Simulation summary

[r2SCAN+rVV10] Y₄C₅(110)/BaO(100) (remark: this method failed a lab check: work of separation): work of separation = 0.833 J/m²
[r2SCAN+rVV10 with HSE06 band edges] TiC(100)/MgO(100) interface (remark: this method failed a lab check: a barrier's change between two metals on one substrate): electron barrier = 3.27 eV, hole barrier = 3.43 eV